First-principles data

1. Ca2SnO4 [Pbam], (100) surface, 14.3 Å film: optB88-vdW electron affinity 3.85 eV
2. (0 1 0) ordered Sc0.25In0.5Ga0.25N surface [C2/m], thickness t = 6.4 Å: DFT (r2SCAN) electron affinity 4.25 eV
3. (1 0 0) ordered GaP0.2As0.8 surface [Imm2], thickness t = 7.9 Å: HSE06@PBE electron affinity 3.71 eV
4. BiSeBr [P63mc], sheet, 3 layers: MS2 (remark: doubtful) electron affinity 5.53 eV
5. (10-10) ordered Sn0.5Ge0.5 surface [P6_3mc], 7.5-Å-thick slab passivated with hydrogen: DFT (r2SCAN) electron affinity 3.60 eV
6. Sc2InN3 [Cmcm], (001) surface, 6.8 Å film: DFT (r2SCAN) electron affinity 2.39 eV
7. (0 1 0) Rb2HOBr surface [P2_1/m], thickness t = 11.0 Å: DFT (r2SCAN) electron affinity 1.04 eV
8. (0001) AmCl3 surface [P6_3/m], thickness t = 8.2 Å: DFT (r2SCAN) electron affinity 6.07 eV
9. Hf2SSe3, sheet: DFT (r2SCAN) electron affinity 4.97 eV
10. (0 1 0) ordered TlCl0.6Br0.4 surface [C2/m], thickness t = 8.8 Å: DFT (LDA) electron affinity 2.81 eV
11. (0 1 0) Cs2SnHg2Te4 surface [C2/m], thickness t = 9.4 Å: hybrid DFT (HSE06) electron affinity 2.80 eV
12. (0 0 1) AgNO3 surface [P2_12_12], thickness t = 15.3 Å: r2SCAN+SOC electron affinity 4.22 eV
13. CsAgCl2 [P4/nmm], (100) surface, 5.0 Å film: DFT (r2SCAN) electron affinity 2.53 eV
14. CaTlTeI [R3m], isolated sheet, 2-layer: DFT (LDA) (remark: doubtful) electron affinity 5.19 eV
15. (1 0 0) RbNaO surface [P4/nmm], thickness t = 6.1 Å: SCAN electron affinity 1.34 eV
16. FeBi2F8 [C2/m], (010) surface, 3.7 Å film: DFT (r2SCAN) electron affinity 3.24 eV
17. (1 1 0) CdTe surface [Pnma], thickness t = 7.9 Å: PBEsol+D3(BJ) electron affinity 3.66 eV; vs lab value: CdTe (cubic, F-43m): electron affinity 4.28 eV
18. (10-10) BaTiV2O8 surface [P-3m1], thickness t = 4.8 Å: vdW-DF3-opt1 electron affinity 4.16 eV
19. (0 0 1) GaNbO4 surface [P2/c], thickness t = 12.4 Å: DFT (r2SCAN) electron affinity 4.03 eV
20. Ga5PAs3Sb [R3m], (11-20) surface, 6.1 Å film: DFT (r2SCAN) electron affinity 4.74 eV
21. ordered In0.5Ga0.5Se0.75Te0.25, neutral vacant selenium site (site 3 of 3) in a sheet, 32-atom supercell: DFT (PBEsol) (remark: doubtful) electron affinity 4.43 eV
22. CaZnGe [P63/mmc], (11-20) surface, 4.2 Å film: hybrid DFT (HSE06) electron affinity 3.04 eV
23. (1 1 0) KHgTlTe surface [F-43m], thickness t = 5.7 Å: TASK (remark: doubtful: the cells may differ in a second way, such as a distortion that only some of them made, so their differences needn't come from the stated change) electron affinity 1.23 eV
24. (11-20) KClF2 surface [R-3m], thickness t = 6.5 Å: HSEsol electron affinity 2.14 eV